Within MACE-MPA-0 (machine-learned potential), RuCo₂IrSi₈ (Cmmm) is found to have a volume of 14.1 Å³/atom.
Within RPBE, AgNiIn (1 0 0) (I4mm) (4.7 Å film) is found to have a surface energy of 0.89 J/m2.
Within LDA, tetragonal barium peroxide (0 0 1) (3.5 Å film) is found to have an ionization energy of 4.61 eV.
Within HSE06, In₂CS (R3m) is found to have a calculated band gap of 0.30 eV.
A neutral Au-on-Sb antisite in AuBeSb (Cmc21) (24-atom cell) was studied in PBEsol, where its density of states within about 0.4 eV of the Fermi level equals 0.210 states/eV per atom.
A neutral indium antisite on the phosphorus site (In_P) (next to 1 Ga and 3 In) in CuPt-ordered In₀.₅Ga₀.₅P (28-atom cell) was studied in PBE, where its net spin moment of the cell equals 0.000 μB and its largest spin moment on one atom equals 0.000 μB.
Within PBEsol, SnSi₂O₆ (C222) is found to have a calculated band gap of 3.30 eV.
Within PBE+D3(BJ), a neutral indium antisite on the sulfur site (In_S) (site 1 of 2) in ordered InTe₀.₂₅Se₀.₂₅S₀.₅ (P3m1) (32-atom cell) (remark: doubtful) is found to have a net spin moment of the cell of 0.415 μB and a largest spin moment on one atom of 0.043 μB.
Within PBEsol, Mn₃Ge (1 1 1) (Pm-3m) (4.1 Å film) is found to have a mean distance to the nearest neighbour of 2.353 Å, a distance between the film's outermost nuclei of 2.548 Å and a shortest distance between two atoms of 2.281 Å.
BiSbS2I2 (Pmn21) was studied in PBE+D3(BJ), where its lattice constant a equals 4.101 Å, its lattice constant b equals 8.440 Å, its lattice constant c equals 10.19 Å, its density equals 6.110 g/cm³, its mean distance to the nearest neighbour equals 2.773 Å and its mean spacing of the layers equals 8.440 Å.
Within PBEsol, Cr₂Tl (1 0 0) (I4/mmm) (4.5 Å film) (remark: doubtful) is found to have a work function of 4.29 eV.
Within GLLB-SC, an atomically thin sheet of Sn₃S₅Se (Cm) (2 layers) is found to have a calculated band gap of 2.00 eV.
Within LDA, MgSn₂Br₆ (P-31m) is found to have a hole mass (harmonic mean over directions) of 0.507 m_e.
ordered Sn₀.₅Si₀.₅O₂ (0 1 0) (Cmmm) (6.4 Å film) was studied in LDA, where its electron affinity equals 6.16 eV.
Within LAK, the (0 0 1) facet of galena (lead sulfide) (5.9 Å film) (remark: doubtful: it includes the strain energy of another functional's geometry) is found to have a surface energy of 0.14 J/m2.
An atomically thin sheet of 1T-hafnium disulfide (P-3m1) (1 layer) was studied in rev-vdW-DF2, where its hole mass (harmonic mean over directions) equals 0.249 m_e.